Computed values

We ran r2SCAN meta-GGA on P-segregated Ru(0001)/wz-AlN(000$\bar{1}$) coincidence interface, N-terminated (most favorable segregation site, 1 solute per 0.76 nm², supercell with 4:3 surface cells, rotation angle 30°, in-plane strains in AlN of 0.5% and 0.5%) (remark: an idealized interface, with no sites tried inside the AlN) and found that its shortest P-Ru distance from the solute is 2.38 Å, its shortest P-N distance from the solute is 3.08 Å, its Bader charge of the P solute is -0.14 e and its Voronoi volume of the P solute is 13.2 Å³.